DFT results

HfZrNbN3(010) in Imm2, 9.0 Å thick film | PET-MAD-S 1.6 (machine-learned potential) | E_surf 1.3 J m⁻²
Heusler Co2MnSi(110) in Fm-3m, 7.9 Å thick film | SevenNet-l3i5 (machine-learned potential) | E_surf 1.8 J m⁻²
CdZnSe2(11-20) in R3m, 6.2 Å thick film | GGA-PBEsol | E_surf 0.4 J m⁻²
ScVGe2Si2(010) in Amm2, 5.4 Å thick film | GGA-PBEsol | E_surf 1.7 J m⁻²
perovskite LaLuO3(100), 12.0 Å thick film | GGA-PBE | E_surf 1.0 J m⁻²
CdO(001) in Fm-3m, 7.1 Å thick film | GGA-PBEsol | E_surf 0.7 J m⁻² [measured: CdO (Fm-3m): mean surface energy 0.5 J/m² (rough surface enthalpy from heat of dissolution of powder, heat of solution calorimetry)]
Ti3CN2(100) in P21/m, 15.7 Å thick film | LDA (remark: doubtful: it includes the strain energy of another functional's geometry) | E_surf 3.5 J m⁻²
MnFe2Co2(001) in Immm, 18.4 Å thick film | MEAM (force field) | E_surf 2.2 J m⁻²